Simulation summary

formula; symmetry; case; functional; remark; result
TiIrGe; Pnma; -; mBEEF; doubtful: it includes the strain energy of another functional's geometry; formation energy per atom -0.81 eV per atom
AsBaGePd2; I4/mmm, #139; neutral Ge on the As site, 30-atom cell, from the pure elements; SevenNet-0 (machine-learned potential); -; defect formation enthalpy ΔHf 0.33 eV
AgCa6Pt5; Cmmm, #65; (010) slab, 7.3 Å film; PBEsol; -; surface formation energy 0.91 J/m²
Y4N2Br5Cl; Cm; -; r2SCAN; -; "avg. distance from Cl to its 3 NNs 2.771 Å; avg. distance from Br to its 3 NNs 2.947 Å"